Pd2Ni2AgIn5 in P3m1, (11-20) face, 8.8 Å film by DFT-PBEsol → WF 4.52 eV
MgScGa in P-62m, (10-10) face, 12.0 Å film by DFT-PBEsol → WF 3.53 eV